{"formula": "SrAlGaB₂O₇", "sg": "R3, No. 146", "case": "under biaxial strain of +3% in the (0001) plane", "xc": "hybrid DFT (HSE06)", "lowest zone-center optical phonon frequency (negative if imaginary) [1/cm]": 51.86}
{"formula": "W2AlC", "sg": "P63/mmc", "case": "-2.25% biaxial strain in the (10-10) plane", "xc": "DFT (r2SCAN)", "mean atomic volume [Å³ per atom]": 12.8}